According to hybrid DFT (HSE06), SrPH (#11) has a calculated band gap of 1.5 eV.